Within HSE06, PbZrSr2O6 in Pmna, No. 53 is found to have a V/N of 14 Å^3/atom. Within PET-MAD-S 1.6 (machine-learned potential), V2NbSi in Ama2, No. 40 is found to have a V/N of 14 Å^3/atom. CuPt-ordered InAs0.5Sb0.5 (pressurized to 6 GPa) was studied in rMS-RPBEl, where its density of electronic states g(E) within roughly 0.2 eV on either side of the Fermi level equals 0.023 states/eV per atom. Within MACE-MPA-0 (machine-learned potential), InNi2PdSb in P3m1, No. 156 is found to have an elastic stiffness c44 of 44.89 GPa, a Poisson's ratio from the Hill-averaged bulk and shear moduli of 0.335, a longitudinal sound speed in the polycrystalline material of 4.265 km s⁻¹, a transverse acoustic velocity v_T in polycrystalline form of 2.123 km s⁻¹ and a Debye temperature Θ_D from the average sound velocity of 276.8 K. Within BEEF-vdW, SnCoIn2 in F-43m, No. 216 is found to have a ΔE_f of 0.5 eV/atom. Within r²SCAN, NbHf3O8 in Cmmm, No. 65 ([001] axis strained uniaxially by -2%) is found to have a lattice parameter along the a axis of 7.229 Å, a lattice constant b of 10.10 Å, a lattice parameter c of 3.492 Å, a theoretical density of 9.857 g/cm^3, a mean nearest-neighbor separation of 2.162 Å and a shortest Nb nearest-neighbour distance of 2.153 Å. La2Pd4Si4ON in P4/mmm was studied in MS1, where its density of electronic states g(E) within roughly 0.4 eV on either side of the Fermi level equals 0.386 states/eV per atom. Within MS-B86bl, C29H23OP in Cc, No. 9 (pressurized to 0.5 GPa) is found to have a calculated minimum direct band gap of 3.671 eV. Hg3Cr in I4/mmm, No. 139 was studied in LDA (remark: not the ground state), where its density of electronic states g(E) within roughly 0.4 eV on either side of the Fermi level equals 0.528 states/eV per atom, its highest Γ-point phonon frequency of the simulation cell equals 134.1 cm⁻¹, its largest local magnetic moment (spin contribution) equals 3.826 μB, its E_MAE (easy axis > 0) equals -0.055 meV atom⁻¹, its uniaxial magnetocrystalline anisotropy constant K_u (positive for easy axis) equals -0.460 MJ/m³ and its orbital magnetic moment μ_L of the most magnetic species equals -0.100 μB. Within r2SCAN-L, WTiTe4 in Cm is found to have a density of electronic states g(E) within roughly 0.2 eV on either side of the Fermi level of 0.662 states/eV per atom. Co3Al4 in I4/mmm was studied in r²SCAN, where its transverse acoustic velocity v_T in polycrystalline form equals 4.211 km s⁻¹ and its Debye temperature Θ_D from the average sound velocity equals 597.8 K. Ni7Co2Fe3 in C2, No. 5 (+2% biaxial strain parallel to (001)) was studied in GGA-PBEsol, where its total magnetic moment per atom equals 1.3 Bohr magnetons per atom. Within PET-OMAD-S (machine-learned potential), Ag4Cu3Al in I4/mmm (on the lattice of Pt4Cu3Al) is found to have a polycrystalline shear modulus in the Voigt-Reuss-Hill approximation of 40.03 GPa, a Young's modulus (Voigt–Reuss–Hill average) of 112.0 GPa, an elastic stiffness c11 of 238.2 GPa, an elastic stiffness c12 of 134.4 GPa, an elastic stiffness c13 of 179.6 GPa and an elastic stiffness c33 of 188.7 GPa. NaRhCl6 in R-3 was studied in SevenNet-l3i5 (machine-learned potential), where its ΔE_f equals -0.7 eV/atom. HfZrCo2Cu2Zn2 in P-4m2 was studied in HSE06, where its calculated E_gap equals 0.0 eV. Within r²SCAN, WCa3O6 in P2_1/c, No. 14 (+1.5% biaxial strain parallel to (100)) is found to have a ΔE vs. the undeformed cell of 4.073 meV atom⁻¹ and an average of the two in-plane principal stresses (tension taken as positive) of 3.566 GPa. SiGe in P3m1 was studied in GW (G0W0@r2SCAN), where its calculated E_gap equals 1.1 eV. Experiment gives Si0.5Ge0.5 (alloy, amorphous) an optical gap of 1.45 eV (film, hydrogenated a-Si,Ge:H, about 50 at.% Ge, glow discharge, Tauc plot). Mo6AlNb in P4/mmm, No. 123 (+4.5% biaxial strain parallel to (001)) was studied in WC, where its density of electronic states g(E) within roughly 0.2 eV on either side of the Fermi level equals 1.086 states/eV per atom. ordered HgSe0.75Te0.25 in R3m, No. 160 (+2% biaxial (0001) strain at constant perpendicular cell length) was studied in GGA-PBEsol, where its ΔE vs. the undeformed cell equals 7.888 meV atom⁻¹ and its average of the two in-plane principal stresses (tension taken as positive) equals 2.016 GPa. Within r²SCAN, tetragonal rutile VO2 ([110] axis strained uniaxially by +1.5%) is found to have a total magnetic moment per atom of 0.3 Bohr magnetons per atom. ThNa2Sb2 in P-3m1, No. 164 (shear strain of +0.75% between the [1-100] and [11-20] directions) was studied in SOGGA11, where its calculated E_gap equals 0.8 eV. Within DD-r2SCANH, rock-salt TlCl in Fm-3m (-2% biaxial strain in the (110) plane) is found to have a calculated E_gap of 3.4 eV. When unstrained TlCl (cubic, Pm-3m) is measured, the band gap is 3.2 eV. Ni2Co3Rh in Amm2, No. 38 (-2.4% biaxial strain parallel to (001)) was studied in MACE-MPA-0 (machine-learned potential), where its ΔE vs. the undeformed cell equals 16.96 meV atom⁻¹ and its average of the two in-plane principal stresses (tension taken as positive) equals -10.21 GPa. Within GGA-PBEsol, MgHg2Zn3Te6 in Pmm2 is found to have an incompressibility of 45 GPa. HfIr2NiGe2 in P-4m2 was studied in MACE-MPA-0 (machine-learned potential), where its V/N equals 16 Å^3/atom. Within HSE06+BSE, CsBrI6 in R-3m is found to have an E_b (lowest direct exciton) of 0.670 eV, a lowest dipole-allowed exciton energy of 1.544 eV and a strong-absorption onset (α = 10 μm⁻¹) of 1.485 eV. GaTlF6 in R-3, No. 148 was studied in GGA-PBEsol, where its CBM effective mass equals 0.55 m0. Within vdW-DF2, IrYP in P-6m2, No. 187 is found to have a density of electronic states g(E) within roughly 0.2 eV on either side of the Fermi level of 0.652 states/eV per atom, an average Fermi velocity of 4.638 10⁵ m/s, a polycrystalline shear modulus in the Voigt-Reuss-Hill approximation of 35.54 GPa, a Young's modulus (Voigt–Reuss–Hill average) of 96.65 GPa, an elastic stiffness c11 of 200.2 GPa and an elastic stiffness c12 of 140.4 GPa. Cr2TiS6 in C2/m, No. 12 (+1.5% uniaxial deformation along [010], cell otherwise fixed) was studied in rVV10, where its mean nearest-neighbor separation equals 2.376 Å, its shortest S nearest-neighbour distance equals 2.359 Å and its largest S–ligand distance in the first coordination shell equals 2.437 Å. GaAu2Mg in Fm-3m, No. 225 (using the MgAu2Al cell parameters) was studied in LDA, where its density of electronic states g(E) within roughly 0.2 eV on either side of the Fermi level equals 0.291 states/eV per atom. Within HSE06+D3, C16H4Cl4N4 in P-1 (at 6 GPa) is found to have a CBM effective mass of 1.06 m0. Ta2NiSe6 in C2/m, No. 12 was studied in rVV10, where its V/N equals 23 Å^3/atom.